{"compound": "Zr2GaBi", "space_group": "Amm2, #38", "system": "[001]–[010] shear strain: +1.5%", "method": "DFT-LDA", "density of states within about 0.2 eV of the Fermi energy [states/eV per atom]": 0.359, "mean Fermi velocity ⟨vF⟩ [10⁵ m/s]": 3.775, "energy difference ΔE with respect to the unstrained lattice [meV/atom]": 0.442, "τ_shear [GPa]": 0.459}
{"compound": "HfNb2O6", "space_group": "I4/mmm, #139", "method": "DFT-LDA", "density of states within about 0.2 eV of the Fermi energy [states/eV per atom]": 0.901}